DFT results

We ran AM05 on the (110) LaZrPd₂ surface in P4/mmm (7.1 Å thick layer) (remark: doubtful: it includes the strain energy of another functional's geometry) and found that its surface energy per unit area is 1.23 J m-2.
When Ti₂PdAl₈ in P4/mmm is calculated with TM, the DOS near EF (about ±0.4 eV) is 0.486 states/eV per atom.